Relaxed structures from a DFT study of interstitial H near the interface of HfO2/SiO2 on Si(001) (model 2)

They can include metastable forms and reference structures, such as a clean host or a free molecule. Learned potentials proposed many of the starting structures, and made any amorphous part.

A periodic cell (H9Hf66O260Si244, charge -1), relaxed in HSE06:
579
Lattice="10.8885 10.8885 0 -10.8885 10.8885 0 -0.2638 -0.329 39.0348" pbc="T T T"
O -2.94 7.972 0.226
O 7.953 7.968 0.235
O 2.718 8.08 0.312
O 2.722 18.95 0.297
O -8.209 13.446 0.385
O 2.669 13.466 0.377
Si 1.634 6.9 0.626
Si -1.874 9.166 0.57
Si 9.015 9.166 0.577
Si -3.53 12.502 0.641
Si 1.642 17.771 0.639
Si -1.921 3.429 0.743
Si -4.057 6.873 0.693
Si 6.832 6.871 0.698
Si -9.305 12.295 0.743
Si 7.353 12.504 0.659
Si -1.919 14.319 0.742
Si -7.056 9.177 0.759
Si 3.837 9.189 0.763
Si 1.575 12.319 0.754
Si -7.139 14.593 0.815
Si 3.759 14.595 0.806
Si -0.126 8.021 1.764
Si -0.121 18.905 1.763
Si -2.868 5.229 1.925
Si -5.42 13.396 1.866
Si 5.465 13.398 1.875
Si -2.867 16.117 1.927
Si -0.116 2.519 1.963
Si -2.801 10.752 2.05
Si -0.12 13.419 1.979
Si 2.611 5.304 2.077
Si -5.528 8.024 2.097
Si 5.359 8.025 2.098
Si -8.221 10.716 2.061
Si 2.665 10.728 2.057
Si 8.087 10.749 2.059
Si 2.628 16.19 2.087
Si -1.434 6.627 3.211
Si -1.432 17.514 3.212
Si 1.201 3.932 3.346
Si 1.209 9.339 3.273
Si -6.794 12.08 3.318
Si 4.091 12.083 3.324
Si -4.199 14.794 3.331
Si 6.689 14.799 3.334
Si 1.21 20.221 3.277
Si 4.012 6.62 3.412
Si -4.195 9.427 3.405
Si 6.692 9.425 3.41
Si -1.375 12.028 3.396
Si 9.518 12.028 3.395
Si 1.208 14.825 3.354
Si 4.021 17.51 3.421
Si -2.782 7.992 4.635
Si -8.228 13.452 4.634
Si 2.661 13.453 4.643
Si -2.782 18.878 4.636
Si -0.134 5.301 4.684
Si 2.593 8.004 4.667
Si -0.055 10.67 4.738
Si -2.798 13.432 4.668
Si 8.093 13.433 4.665
Si -5.532 16.129 4.733
Si 5.361 16.13 4.741
Si -0.131 16.193 4.687
Si 2.595 18.89 4.672
Si -0.054 21.557 4.737
Si -5.545 10.745 4.771
Si 5.341 10.744 4.772
Si -1.468 3.918 6.04
Si -4.146 6.635 6.024
Si 1.255 6.638 6.034
Si -9.566 12.071 6.019
Si 1.321 12.071 6.022
Si -1.466 14.806 6.04
Si -4.149 17.521 6.02
Si 1.256 17.527 6.039
Si -1.448 9.328 6.059
Si -6.934 9.354 6.054
Si 3.952 9.353 6.054
Si -4.153 12.102 6.067
Si 6.736 12.102 6.065
Si -6.908 14.79 6.068
Si 3.981 14.791 6.073
Si -1.448 20.215 6.059
Si -0.066 2.545 7.36
Si -2.816 5.277 7.406
Si 2.616 5.284 7.399
Si -5.542 7.98 7.376
Si -0.087 7.977 7.418
Si 5.345 7.979 7.374
Si -8.26 10.72 7.424
Si -2.812 10.712 7.403
Si 2.627 10.719 7.425
Si 8.075 10.711 7.402
Si -0.067 13.434 7.362
Si 5.373 13.449 7.424
Si -5.517 13.451 7.422
Si -2.817 16.166 7.403
Si 2.617 16.171 7.404
Si -0.088 18.866 7.419
Si 1.265 3.911 8.743
Si -4.181 9.333 8.739
Si 6.706 9.332 8.738
Si -1.436 12.085 8.733
Si 9.452 12.084 8.73
Si 1.266 14.798 8.747
Si -1.456 6.622 8.764
Si 3.985 6.638 8.764
Si 1.261 9.348 8.774
Si -6.877 12.073 8.75
Si 4.012 12.071 8.751
Si -4.164 14.824 8.784
Si 6.725 14.822 8.786
Si -1.457 17.51 8.764
Si 3.986 17.526 8.765
Si 1.262 20.237 8.772
Si -0.112 5.251 10.109
Si -2.822 7.979 10.115
Si 2.631 8.003 10.146
Si -5.53 10.696 10.09
Si -0.138 10.687 10.103
Si 5.356 10.692 10.092
Si 2.656 13.447 10.082
Si -8.233 13.45 10.079
Si -2.754 13.473 10.116
Si 8.133 13.469 10.117
Si -0.11 16.141 10.111
Si -5.543 16.174 10.134
Si 5.345 16.173 10.135
Si -2.824 18.868 10.115
Si 2.633 18.893 10.144
Si -0.139 21.574 10.1
Si -9.633 12.071 11.351
Si -4.132 12.063 11.376
Si 1.257 12.071 11.358
Si 6.756 12.056 11.379
Si -4.172 6.635 11.495
Si 1.22 6.621 11.452
Si -1.499 9.338 11.504
Si -6.875 9.373 11.499
Si 4.012 9.37 11.503
Si -6.881 14.788 11.479
Si 4.007 14.785 11.482
Si -4.172 17.524 11.497
Si 1.226 17.51 11.451
Si -1.499 20.225 11.502
Si -1.424 3.936 11.554
Si -1.421 14.827 11.556
Si -8.309 10.776 12.745
Si 0.011 2.505 12.798
Si 2.592 5.269 12.782
Si -2.864 10.747 12.83
Si 8.021 10.737 12.836
Si 2.572 10.765 12.754
Si -5.446 13.386 12.752
Si 0.017 13.401 12.805
Si 5.437 13.377 12.754
Si 2.598 16.161 12.786
Si -0.15 18.833 12.848
Si -2.854 5.287 12.917
Si -0.16 7.939 12.852
Si -5.478 8.033 12.866
Si 5.405 8.026 12.871
Si -2.845 16.184 12.918
Si 3.981 6.623 14.095
Si 1.247 9.353 14.085
Si -6.928 12.142 14.068
Si -1.404 12.07 14.106
Si 3.961 12.127 14.072
Si 9.48 12.065 14.106
Si 3.995 17.514 14.095
Si 1.259 20.251 14.074
Si 1.365 3.835 14.208
Si -4.162 14.702 14.228
Si 1.375 14.729 14.22
Si 6.721 14.689 14.232
Si -1.564 6.687 14.341
Si -4.236 9.487 14.302
Si 6.656 9.467 14.312
Si -1.543 17.578 14.342
Si -0.368 4.918 15.343
Si -5.936 15.782 15.298
Si 4.953 15.777 15.303
Si -8.089 8.181 15.363
Si 2.778 8.162 15.379
Si -0.252 10.532 15.427
Si -7.504 14.003 15.404
Si 3.389 13.992 15.407
Si -0.344 15.823 15.366
Si -0.239 21.426 15.419
Si -2.52 2.645 15.546
Si 4.863 10.525 15.522
Si -6.02 10.553 15.525
Si -2.506 13.555 15.535
Si -2.627 8.462 15.678
Si 8.287 8.456 15.685
O -1.48 3.852 15.883
O -7.022 9.308 15.884
O 3.854 9.287 15.889
O -1.463 14.757 15.886
O -1.369 9.459 15.989
O -1.354 20.354 15.986
H -10.476 11.174 16.596
H 0.397 11.164 16.606
O 2.06 18.388 16.636
H 5.256 5.24 16.714
O 0.441 5.332 16.663
O 2.034 7.48 16.653
H 5.257 16.122 16.719
O 0.448 16.248 16.699
O -2.823 12.79 16.933
O 8.055 12.768 16.949
O -5.833 11.315 16.959
O 5.059 11.281 16.957
O -7.094 13.607 16.968
O 3.793 13.585 16.972
O -3.358 8.33 17.152
O 7.588 8.306 17.171
Si 1.158 6.448 17.521
Si 1.179 17.383 17.524
Si -6.235 12.591 17.893
Si 4.642 12.554 17.885
O -0.029 7.272 18.228
O -0.001 18.245 18.205
Si -3.272 12.349 18.432
Si 7.598 12.322 18.445
O 2.108 5.567 18.497
O -3.328 10.714 18.475
O 7.572 10.682 18.503
O 2.143 16.538 18.517
Si -3.335 9.104 18.589
Si 7.559 9.069 18.612
O 6.074 12.928 18.582
O -4.792 12.967 18.571
O 3.88 7.331 18.969
O -6.998 7.452 19.056
O 3.579 12.337 19.111
O -7.286 12.427 19.14
O 4.046 9.886 19.293
O -6.752 10.017 19.31
O 6.257 8.52 19.433
O -2.018 8.604 19.383
O -4.598 8.561 19.478
O -2.224 12.898 19.54
O -2.043 19.431 19.464
O -2.28 2.002 19.573
Si -0.597 7.863 19.609
Si -0.554 18.772 19.617
Si 3.048 6.123 19.674
Si 3.093 17.079 19.694
Si 4.674 8.481 19.771
Si -6.178 8.606 19.829
O 4.159 5.112 20.227
Si 3.614 11.15 20.177
Si -7.277 11.239 20.209
O 4.205 16.064 20.227
O 0.535 8.743 20.275
O 0.558 19.659 20.302
O -0.489 3.804 20.564
O -1.008 6.584 20.585
O -0.408 14.675 20.555
O -0.902 17.457 20.56
O -4.103 16.617 20.732
Si -1.293 2.402 20.839
Si -1.224 13.274 20.805
O -4.11 5.723 20.886
O 1.976 6.517 20.857
O -8.705 10.801 20.881
O 2.226 10.757 20.947
O 2.046 17.459 20.896
O -0.21 1.156 21.041
O -0.133 12.037 21.004
Si -5.473 15.932 21.244
O 4.148 8.291 21.302
O -6.718 8.516 21.367
O 4.656 11.461 21.359
Si 5.338 16.062 21.395
O -6.34 11.549 21.473
O -5.291 14.394 21.637
Hf 1.924 8.468 21.693
O -3.933 10.47 21.694
Hf -2.618 17.514 21.665
Hf 1.991 19.393 21.704
Hf 0.218 5.236 21.822
Hf -2.667 6.682 21.783
O 6.993 10.277 21.758
O 5.414 14.518 21.838
Hf 0.277 16.098 21.83
Si -9.89 11.422 21.904
Si 1.032 11.426 21.936
O -2.177 2.471 22.208
O -1.803 8.651 22.206
O -2.103 13.321 22.172
O -1.784 19.479 22.359
Si 5.622 10.833 22.459
Si -5.208 11.123 22.501
O 6.808 7.782 22.621
O -5.941 6.048 22.715
O -4.066 7.995 22.683
Si -3.188 9.391 22.654
O -10.195 9.999 22.676
O 0.68 10.001 22.678
O 5.057 5.666 22.757
Si 7.65 9.179 22.755
O -1.662 16.288 22.787
O -1.678 5.424 22.872
O -9.214 12.435 22.914
O 0 3.659 23.018
O 0.514 7.342 22.961
O 1.684 12.448 22.956
O 0.016 14.556 23.049
O 0.621 18.204 22.963
O 1.997 5.022 23.115
O 2.044 15.881 23.11
O 6.069 12.075 23.43
O -4.786 12.385 23.425
O 2.872 8.09 23.463
O -7.976 8.208 23.533
O 5.116 9.705 23.475
Hf 4.877 7.629 23.61
Hf -5.437 14.424 23.592
Hf -5.964 7.793 23.701
O -5.487 10.021 23.694
Hf 5.486 14 23.682
Hf -1.753 3.384 23.939
Hf -1.756 14.201 23.919
Hf -0.569 8.886 24.003
O -2.71 10.121 24.012
Hf 1.635 3.173 24.077
Hf -0.378 19.678 24.054
O 7.781 9.827 24.224
O -7.19 13.708 24.237
Hf 1.62 14.082 24.15
O -3.733 3.988 24.259
O -3.64 14.883 24.252
O 3.662 13.745 24.361
Hf 1.917 6.546 24.464
Hf 2.014 17.418 24.459
O -1.967 7.768 24.996
O -1.854 18.588 24.958
O -0.094 2.436 25.212
O 3.773 6.561 25.197
Hf -4.186 11.287 25.215
O -0.11 13.302 25.244
O 3.836 17.487 25.235
O 0.561 5.259 25.324
O 6.135 7.484 25.252
Hf 6.817 11.334 25.315
O -2.6 12.745 25.259
O 8.325 12.775 25.292
O 0.669 16.082 25.32
O -4.733 7.565 25.371
O 0.04 10.274 25.384
O 0.105 21.116 25.437
O 0.628 7.848 25.604
O 0.726 18.673 25.604
O -5.629 15.302 25.753
O -1.819 4.513 25.89
O 5.794 12.976 25.866
O -1.77 15.356 25.937
O -5.036 12.889 26.048
O 5.2 15.318 26.044
O 2.075 3.436 26.065
Hf -0.964 6.376 26.126
Hf -0.866 17.2 26.133
O 2.05 14.244 26.18
Hf -0.984 0.852 26.346
Hf 7.566 8.558 26.331
Hf -1.082 11.73 26.295
Hf -6.937 13.676 26.333
Hf -3.721 3.699 26.395
O 5.745 10.124 26.418
Hf -3.711 14.505 26.404
O -5.144 10.086 26.501
O -2.665 10.49 26.529
Hf 3.915 13.693 26.499
Hf -3.417 8.589 26.558
O 8.312 10.497 26.561
Hf 5.188 6.316 26.747
Hf -5.726 6.342 26.835
Hf 0.25 3.74 26.993
Hf 1.114 9.39 27.066
Hf 0.228 14.562 27.061
O -7.715 8.794 27.239
Hf -9.61 9.442 27.21
O -7.479 11.948 27.243
O 3.031 8.969 27.274
O 3.405 11.893 27.282
O -1.895 18.439 27.446
O -3.946 5.321 27.544
O -1.88 7.621 27.521
O -4.07 16.139 27.502
O -1.104 2.363 27.705
O -1.175 13.178 27.731
O -0.177 5.58 27.845
O 6.318 7.839 27.757
O 0.026 10.897 27.894
O -10.729 10.977 27.894
O -0.131 16.408 27.862
O -4.62 7.817 27.965
Hf 4.552 10.212 28.122
O -6.92 14.57 28.142
O 3.811 6.38 28.237
Hf -6.379 10.148 28.203
O 7.194 13.691 28.232
O -3.693 13.703 28.332
O 3.823 17.084 28.305
O 1.18 2.696 28.422
O 3.821 14.35 28.412
O 0.768 8.065 28.5
O 1.115 13.514 28.533
O 0.784 18.872 28.461
O 6.554 10.196 29.013
Hf -7.885 13.025 29.119
O -8.533 9.973 29.191
O -4.427 10.15 29.206
Hf 2.875 12.664 29.242
Hf -0.92 7.081 29.314
Hf 2.737 7.928 29.331
Hf -0.937 18.027 29.287
Hf 2.72 18.604 29.324
O 2.468 10.249 29.384
O -6.323 11.77 29.448
O 4.71 11.795 29.417
Hf -0.235 1.446 29.516
Hf -3.685 4.501 29.522
Hf -0.406 12.242 29.499
Hf -3.735 15.413 29.545
O 4.551 8.717 29.611
Hf 6.703 12.18 29.592
O -6.435 8.615 29.727
O 8.73 11.708 29.689
Hf -4.355 12.221 29.714
O -2.006 16.373 29.704
O -1.954 5.407 29.759
Hf 6.5 8.219 29.798
Hf 4.138 5.02 29.893
O 6.013 6.177 29.931
O -4.956 5.983 29.991
Hf -4.542 8.104 30.034
O -2.334 11.73 29.968
Hf 4.118 15.621 30.043
O -2.241 19.4 30.049
O -2.355 8.341 30.187
O -5.389 14.248 30.214
O 5.717 14.09 30.271
O 2.743 3.661 30.473
O -9.136 12.213 30.498
O 2.853 6.322 30.601
O 1.418 12.174 30.571
O 2.708 16.916 30.551
O -0.357 10.411 30.766
O -0.235 21.452 30.832
O 2.896 14.113 30.854
O -0.258 2.86 31.002
O -0.081 6.376 30.983
O -0.408 13.774 31.036
O -0.152 17.346 30.998
O 1.718 8.326 31.114
Hf -9.091 10.288 31.23
O 1.851 19.171 31.158
O -2.974 3.779 31.346
Hf -2.272 10.161 31.259
Hf 1.673 10.263 31.311
Hf 8.661 10.352 31.264
O -3.077 14.746 31.305
O 7.076 11.992 31.537
Hf -1.245 15.615 31.54
Hf -1.069 4.63 31.559
O -4.385 12.211 31.63
O 6.88 9.219 31.652
O -4.151 9.293 31.788
Hf 1.788 2.794 32.096
O 4.901 5.01 32.051
Hf 1.357 13.656 32.058
O 4.938 15.564 32.144
O -7.349 10.429 32.185
O 3.431 10.398 32.168
Hf 1.584 6.559 32.277
Hf 6.219 13.76 32.314
Hf -5.324 13.856 32.325
Hf 1.545 17.447 32.27
O -5.256 7.253 32.406
O 0.941 4.597 32.529
O 0.802 15.502 32.504
O -7.215 13.379 32.608
O 5.323 7.61 32.666
O -9.656 11.644 32.934
O 4.71 12.576 32.875
O 1.166 11.658 32.985
Si -6.09 5.985 33.097
Si 6.247 8.85 33.114
Si 4.722 6.181 33.173
Si -4.656 8.579 33.171
O -1.981 10.308 33.233
O 8.949 10.364 33.249
O -1.784 5.273 33.286
Si 4.264 11.112 33.331
O -1.878 16.274 33.275
O 3.267 17.252 33.291
O 3.168 6.375 33.468
O 0.569 7.647 33.592
Si -6.625 10.722 33.584
H -5.59 11.746 33.689
O 0.559 18.409 33.675
O 5.455 10.1 33.766
O -5.807 9.353 33.981
O -4.642 14.204 34.142
O -3.383 8.354 34.152
O 7.443 8.482 34.152
O 6.6 14.249 34.184
O 1.614 13.54 34.44
O 1.622 2.588 34.525
O -5.259 5.801 34.462
O 5.63 5.851 34.463
Si -9.198 11.799 34.471
Si 1.738 11.855 34.486
Si -2.294 9.504 34.603
Si 8.593 9.561 34.607
O 3.239 11.323 34.618
O -7.763 11.107 34.709
Si -1.681 16.005 34.835
Si -1.6 5.121 34.863
O -0.697 14.7 35.002
O -0.679 3.797 35.126
Si 0.058 7.649 35.1
Si -4.587 15.439 35.145
Si -4.465 4.587 35.188
Si -0.011 18.486 35.159
O -0.938 8.92 35.276
O -0.975 19.779 35.274
O -0.828 6.367 35.512
Si 0.825 3.537 35.623
Si 0.785 14.466 35.561
O -3.064 15.73 35.604
O -0.943 17.227 35.577
O -2.992 5.026 35.678
O -10.175 11.292 35.658
O 0.83 11.3 35.688
O 1.65 4.882 35.849
O -2.993 10.354 35.82
O 7.94 10.428 35.834
O 1.613 15.799 35.809
O 1.344 7.545 36.118
O 1.269 18.408 36.191
O -5.459 15.204 36.484
O 5.5 15.196 36.486
Si 1.919 6.179 36.784
Si 1.908 17.05 36.805
O 0.697 13.565 36.901
Si 0.239 1.108 37.04
O 0.741 2.647 36.973
O 3.528 6.221 37.018
Si 0.238 12.014 37.021
O 3.526 17.065 36.987
O -1.36 11.926 37.082
O -1.358 1.076 37.194
Si -2.542 10.837 37.292
Si 8.352 10.863 37.325
Si 4.67 5.206 37.572
Si 4.688 16.077 37.557
O -3.757 11.55 38.124
O 7.113 11.549 38.146
O 1.116 5.918 38.188
O -1.912 9.624 38.19
O 8.968 9.623 38.198
O 1.142 16.742 38.217
H -1.816 3.498 38.396
O -5.139 6.061 38.411
O 5.762 6.053 38.414
O -10.008 11.3 38.35
O 0.842 11.353 38.358
H -1.8 14.379 38.396
O 3.955 4.113 38.503
O 3.98 14.973 38.48
H -6.694 9.438 38.583
H 4.197 9.447 38.584
